Simulation summary

Task: estimate the r²SCAN ΔSCF on r²SCAN+rVV10 geometries result for a surface Ir atom (bonded to 9 Ir, and to C of the adsorbate; level with the adsorbate-free surface's top heavy atom) beside the adsorbed product of the step C5H5* → C5H4* + H* (earlier: Cp is adsorbed alone) on bare Ir(111) (coverage 0.98 per nm²) (remark: its lab check passed, but had no case like this; the product may have lower forms).
Answer: Ir 4f7/2 binding energy (referenced to the Fermi level, calibrated to one measured line) 60.62 eV, Ir 4f7/2 core-level shift with respect to the substrate line -0.19 eV, initial-state component of the Ir 4f7/2 binding energy shift with respect to the substrate line -0.32 eV and Ir 4f7/2 core-level shift from the substrate line (final-state part only) 0.13 eV